RPBE predicts that an adsorbed Si monomer on TiN(111) precovered with one monolayer of O in the positions of the next N atoms (remark: not checked against measurements; an idealized termination) has an E$_{ad}$, free-atom reference (negative for exothermic adsorption) of -3.469 eV.

DFT (PBEsol) predicts that an individual Ru ad-atom on Ru(0001) whose topmost layer has one in four atoms replaced by Ag (remark: the same calculation in r2SCAN+rVV10 missed its lab check on metal adatoms; the added element's arrangement is assumed) has an E$_{ad}$, free-atom reference (negative for exothermic adsorption) of -6.668 eV.

r2SCAN+rVV10 gives a single Mo adatom on Ta(110) under 3% of biaxial compression (remark: this method missed its lab check on metal adatoms) an E$_{ad}$, free-atom reference (negative for exothermic adsorption) of -4.819 eV.

DFT (PBEsol) predicts that an adsorbed Ag monomer on fully H-capped Si(111) (one H per topmost Si) (remark: the same calculation in r2SCAN+rVV10 missed its lab check on metal adatoms) has an E$_{ad}$, free-atom reference (negative for exothermic adsorption) of -0.930 eV.

RPBE gives an isolated Ru adatom on Cu(100) covered with 0.25 ML of O (remark: the same calculation in r2SCAN+rVV10 missed its lab check on metal adatoms; a lower site may have been missed; the adatom is metastable, as it's lower once it enters or rearranges the surface; functionals disagree on its spin; the added element's arrangement is assumed) an E$_{ad}$, free-atom reference (negative for exothermic adsorption) of -3.552 eV.

RPBE predicts that a single Nb adatom on a pseudomorphic Nb monolayer on Mo(110) (remark: the same calculation in r2SCAN+rVV10 missed its lab check on metal adatoms; the added element's arrangement is assumed) has an E$_{ad}$, free-atom reference (negative for exothermic adsorption) of -4.733 eV.

HSE06+D3(BJ)//r2SCAN+rVV10 predicts that the Ti monomer on monolayer MoS$_2$ (remark: the same calculation in r2SCAN+rVV10 missed its lab check on metal adatoms; the adatom is metastable, as it's lower once it enters or rearranges the surface; functionals disagree on its spin) has an E$_{ad}$, free-atom reference (negative for exothermic adsorption) of -2.356 eV.

r2SCAN+rVV10 predicts that a single Cu adatom on clean GaAs(110) (remark: this method missed its lab check on metal adatoms; the adatom is metastable, as it's lower once it enters or rearranges the surface) has an E$_{ad}$, free-atom reference (negative for exothermic adsorption) of -2.474 eV.

rev-vdW-DF2 predicts that a single Mo adatom on W(110), with half a layer of O in threefold hollows (2×1) (remark: the same calculation in r2SCAN+rVV10 missed its lab check on metal adatoms; the adatom is metastable, as it's lower once it enters or rearranges the surface) has an E$_{ad}$, free-atom reference (negative for exothermic adsorption) of -4.458 eV.

r2SCAN+rVV10 predicts that an individual Co ad-atom on Co(0001) whose topmost layer has one in four atoms replaced by In (remark: this method missed its lab check on metal adatoms; the adatom is metastable, as it's lower once it enters or rearranges the surface; the added element's arrangement is assumed) has an E$_{ad}$, free-atom reference (negative for exothermic adsorption) of -3.869 eV.

RPBE predicts that a single Al adatom on Al(111) under 1.5% of biaxial tension (remark: the same calculation in r2SCAN+rVV10 missed its lab check on metal adatoms) has an E$_{ad}$, free-atom reference (negative for exothermic adsorption) of -2.539 eV.

DFT (PBEsol) gives a single Co atom adsorbed on Rh(100) (remark: the same calculation in r2SCAN+rVV10 missed its lab check on metal adatoms) an E$_{ad}$, free-atom reference (negative for exothermic adsorption) of -5.037 eV.

r2SCAN+rVV10 predicts that a single Au adatom on Ir(111) (remark: this method missed its lab check on metal adatoms) has an E$_{ad}$, free-atom reference (negative for exothermic adsorption) of -3.448 eV.